Compound, Space group, Method, Average volume per atom [Å³ per atom]
MgLa2, Cmcm, DFT (PBEsol), 32